Formula	Symmetry	System	Functional	Remark	Result
Ru(CH3CH(CH2)CH3)Cl(CO)3 on the mixed Al/Ru termination of RuAl(110)	-	-	rev-vdW-DF2	a ligand is bound by another atom than usual	shortest Ru-Al distance (adsorbate Ru, surface Al) 2.58 angstrom; shortest bond between an Ru atom of the adsorbate and an Ru atom of the surface 2.69 angstrom; shortest C-Ru distance (adsorbate C, surface Ru) 1.99 angstrom; shortest C-Al distance (adsorbate C, surface Al) 2.32 angstrom; shortest O-Ru distance (adsorbate O, surface Ru) 2.22 angstrom; shortest Cl-Ru distance (adsorbate Cl, surface Ru) 2.50 angstrom
titanium replacing Hf at the (011) twin boundary in monoclinic HfO2	-	charge number 0, interfacial solute concentration of one atom per 1.13 nm^2	HSE06	not checked against measurements	solute binding energy at the most stable site relative to a substitutional site in bulk HfO2, negative if bound -0.46 eV
adsorbate-free Mo(110)	-	surface Mo atom (bonded to 10 Mo, and to F of the adsorbate; 0.1 Å above the adsorbate-free surface's top heavy atom) beside intact adsorbed CH3F, surface coverage 0.89 nm⁻²	r2SCAN+rVV10	-	shortest Mo–Mo bond length 2.70 angstrom; largest bonded Mo–Mo distance 3.16 angstrom; r(Mo_surf–F_ads) 2.37 angstrom
(2×2)-O_fcc/Pt(111) at θ_O = 0.25	-	C atom (in C5H4N; bonded to H and 2 C; 3.7 Å above the adsorbate-free surface's top heavy atom) of reacted pyridine (split into C5H4N (on O and Pt) and H (on Pt)), surface coverage 0.94 nm⁻²	r2SCAN on r2SCAN+rVV10 geometries	other products may be lower	C Bader charge (ground state) -0.04 e; Q_Bader of C (final state, incl. core-hole charge) -1.27 e; increase in the adsorbate's Bader electron population with the core hole (an overestimate of the charge transfer) 0.68
amorphous indium-zinc oxide (5:1 In:Zn)	-	H atom (neighbours Zn at 1.63 Å (which has 3 O), In at 1.91 Å (5 O); nearest O at 2.74 and 2.79 Å) at an O vacancy holding two H (charge +2; as one H on metal and a hydroxyl; the missing O was bonded to 2 In and 1 Zn; nearest metals Zn at 1.9 Å, In at 2.3 Å, In at 2.5 Å, Zn at 2.7 Å and In at 3.4 Å)	HSE06 on r2SCAN geometries	such values missed their lab check, which had only other elements; a learned potential made the glass	²H quadrupolar coupling constant (C_Q) 0.069 MHz; quadrupolar asymmetry 0.33
(V_O + H) near the interface of GaN(1-100) with overlying SiO2	-	0.7 Å deep in a-SiO2, measured from interface 1	HSE06	one site in one model; a metastable level; the passivant doesn't stay bonded at the defect; its depth differs with its charge; this method missed its lab check	(+3/+2) charge transition level above the VBM of GaN 1.03 eV
Ge(100)-(2×1) with one SH and one H per dimer, all SH on the same side of the dimer row	-	reaction S-H* + TiCl4 → S-TiCl3* + HCl (first ligand exchange), lateral cell area of 1.28 nm²	transition-state theory on RPBE//r2SCAN+rVV10	r2SCAN+rVV10 missed its lab check on barriers	log10 of the gas-surface reaction rate in s⁻¹ per free site at a reactant gas pressure of 1 Torr and 100 °C -16.5; log10 of the gas-surface reaction rate in s⁻¹ per free site at a reactant gas pressure of 1 Torr and 200 °C -12.9; log10 of the gas-surface reaction rate in s⁻¹ per free site at a reactant gas pressure of 1 Torr and 300 °C -10.5; log10 of the gas-surface reaction rate in s⁻¹ per free site at a reactant gas pressure of 1 Torr and 400 °C -8.8
Ru2Al3	I4/mmm, #139	suspended 1.34 nm diameter [100]-oriented nanowire, 32-atom Al19Ru13 repeat unit	RPBE on rescaled r2SCAN geometries	its moments gain little, and may vanish with more k-points; another spin state competes	highest atom-resolved magnetic moment 0.13 μB; minimum atomic magnetic moment m_min (negative when opposite to the largest moment) 0.00 μB; signed sum of atomic magnetic moments in the 32-atom cell 0.17 μB